Calculated properties

According to GGA-PBE, a Cl substitutional on Se (site 2 of 3) in ordered WS₀.₅Se₁.₅ [No. 156] (1 in 12) (remark: doubtful: it includes the strain energy of another functional's geometry) has a substitution energy E_sub of 1.2 eV.
According to r²SCAN, a S substitutional on N (site 7 of 8) in ordered Ge₁.₅Si₁.₅N₄ [No. 6] (1 in 16) (remark: doubtful) has a substitution energy E_sub of 4.4 eV.